Computed values

Pt3SeS5, Sb substituting for Pt (next to 6 S) in a sheet, 1 in 9
functional: DFT-PBEsol
cell spin magnetic moment: 1 Bohr magnetons
highest spin magnetic moment among all atomic sites: 0.099 Bohr magnetons

B20 NiSi
functional: hybrid DFT (HSE06)
remark: doubtful: it includes the strain energy of another functional's geometry
ΔHf: -0.43 eV atom⁻¹
measured: NiSi (Pnma): formation enthalpy -85.9 kJ/mol